At the HISS level, a vacancy on the C sublattice neighboring vanadium at the Si position in 4H-SiC (at h-C and h-Si lattice sites, total magnetization 1 μB for q = 0 and 0 μB for q = -1) (remark: the spin is unsure; the carrier changes its orbital on the way; from an extrapolated curve; such barriers missed their lab check, and real ones can be far lower) shows a classical capture barrier from the configuration-coordinate curves (hole capture at charge -1) of 1.15 eV.